Q: What does HSE06 hybrid DFT give for interstitial Au in diamond cubic Si (Fd-3m) (charge 0, spin 1/2, about Td symmetry, nucleus: Si with 4 Si at 2.34 to 2.44 Å and 1 Au at 2.49 Å, 2.49 Å from the atom with the most spin, mean of 4 alike) (remark: this charge is never the stable one; probably depends on the cell's size; the isotropic part lacks core polarization)?
A: The eigenvalue of A(²⁹Si) closest to zero is -47.8 MHz, the median-magnitude eigenvalue of A(²⁹Si) is -50.2 MHz and the ²⁹Si A-tensor eigenvalue of greatest magnitude is -50.2 MHz.

Q: What does HSE06 hybrid DFT give for an Y substitutional on Si in beta-Si3N4 (charge -2, spin 1/2, about Cs symmetry, nucleus: Si with 4 N at 1.71 to 1.74 Å, 4.63 Å from the atom with the most spin) (remark: this charge is never the stable one; the isotropic part lacks core polarization)?
A: The eigenvalue of A(²⁹Si) closest to zero is -93.6 MHz, the median-magnitude eigenvalue of A(²⁹Si) is -94.1 MHz and the ²⁹Si A-tensor eigenvalue of greatest magnitude is -109 MHz.

Q: What does HSE06 hybrid DFT give for Ti in an interstitial position in 4H-SiC (4H polytype, charge +3, spin 1/2, about Cs symmetry, nucleus: Si with 4 C at 1.77 to 2.13 Å and 1 Ti at 2.23 Å, 2.23 Å from the atom with the most spin) (remark: the isotropic part lacks core polarization)?
A: The eigenvalue of A(²⁹Si) closest to zero is -1.95 MHz, the median-magnitude eigenvalue of A(²⁹Si) is 10.6 MHz and the ²⁹Si A-tensor eigenvalue of greatest magnitude is 10.6 MHz.

Q: What does HSE06 hybrid DFT give for a complex of an Al substitutional on Si and a vacancy on the N sublattice in sinoite (Si2N2O) (charge -1, spin 1/2, about C1 symmetry, nucleus: Si with 1 O at 1.65 Å and 2 N at 1.74 to 1.77 Å, 2.99 Å from the atom with the most spin) (remark: the isotropic part lacks core polarization)?
A: The eigenvalue of A(²⁹Si) closest to zero is -603 MHz, the median-magnitude eigenvalue of A(²⁹Si) is -607 MHz and the ²⁹Si A-tensor eigenvalue of greatest magnitude is -702 MHz.